Calculated properties

Q: What does r2SCAN, harmonic give for Li7O2BrCl2 (I4/mmm)?
A: The lowest optical phonon at Γ (negative if imaginary) by r2SCAN is 86 cm⁻¹, the highest phonon at Γ without the LO shift by r2SCAN is 606 cm⁻¹, the lowest phonon among the waves that double the cell (negative if imaginary) by r2SCAN is 46 cm⁻¹, the most imaginary phonon (negative, or 0 if there is none) by r2SCAN is 0 cm⁻¹, the top of the phonon spectrum by r2SCAN is 624 cm⁻¹ and the mean phonon frequency by r2SCAN is 285 cm⁻¹.

Task: estimate the r2SCAN result for a (10-11)-oriented surface of tantalum gallium carbide (Ta3GaC2) (No. 194).
Answer: surface energy 2.39 J/m2

Q: What does r2SCAN give for a (010)-oriented surface of K2Cd(SeO4)2·2H2O (No. 2)?
A: The surface energy is 0.18 J/m2.

Q: What does r2SCAN give for a (111)-oriented surface of L12 PdCu3?
A: The adsorption energy of F by r2SCAN is -0.429 eV.

Task: estimate the r2SCAN+rVV10 result for samarium erbium oxide (SmErO3) (No. 62).
Answer: energy of formation -3.86 eV/atom

Q: What does HSE06 give for In3(PO4)2 (No. 220)?
A: The theoretical least direct gap is 4.56 eV, the theoretical band gap with spin-orbit coupling is 4.55 eV, the density is 5.04 g/cm³ and the energy above competing phases is -3 meV/atom.
Measurements on In3(PO4)2 (cubic) find a density of 5.12 g/cm³ (calculated from X-ray cell).

Task: estimate the the study of a defect (r2SCAN+rVV10, against HSE06's band edges) result for C on Se's site in 3R-MoSe2 (R3m).
Answer: defect's formation energy in mid-gap, under the growth that favours it 2.39 eV and defect's formation energy in mid-gap on its cheapest site, under the growth that favours it 2.39 eV

Q: What does r2SCAN give for NaTbGeO4 (Pnma)?
A: The density is 5.41 g/cm³ and the energy above competing phases is -33 meV/atom.

Task: estimate the r2SCAN+rVV10, harmonic result for LiH5C3O4 (No. 14).
Answer: lowest optical phonon at Γ (negative if imaginary) by r2SCAN -48 cm⁻¹, highest phonon at Γ without the LO shift by r2SCAN 3135 cm⁻¹, lowest phonon among the waves that double the cell (negative if imaginary) by r2SCAN -42 cm⁻¹, most imaginary phonon (negative, or 0 if there is none) by r2SCAN -48 cm⁻¹ and top of the phonon spectrum by r2SCAN 3232 cm⁻¹

Task: estimate the r2SCAN result for intermetallic CeMg3Pt2 (No. 26).
Answer: density 8.10 g/cm³, energy above competing phases 18 meV/atom, cohesive energy 4.23 eV/atom and states at Fermi level 0.76 per eV per atom

Q: What does r2SCAN give for the (121) surface of Ag3Al (Pmmn)?
A: The surface energy is 1.02 J/m2.

Q: What does HSE06 give for tin telluride (Sn5Te6) (No. 12)?
A: The density is 6.29 g/cm³ and the energy above competing phases is 26 meV/atom.

Q: What does HSE06 give for magnesium indium nitride (MgIn2N2) (No. 166)?
A: The theoretical least direct gap is 1.12 eV and the theoretical band gap with spin-orbit coupling is 1.05 eV.

Q: What does r2SCAN give for WCu63 (Fm-3m)?
A: The largest atomic moment is 0.53 μB.

Task: estimate the r2SCAN+rVV10 result for magnesium cadmium oxide (Mg2CdO3) (No. 164).
Answer: density 5.55 g/cm³, energy above competing phases 55 meV/atom and cohesive energy 4.65 eV/atom

Q: What does r2SCAN give for zinc scandium sulfide (ZnSc6S4) (No. 12)?
A: The bulk modulus is 84 GPa.